Simulation summary

| crystal | symmetry | functional | formation energy [eV per atom] |
|---|---|---|---|
| ordered Hg0.25Zn0.75Te | I-42m | vdW-DF3-opt1 | -0.35 |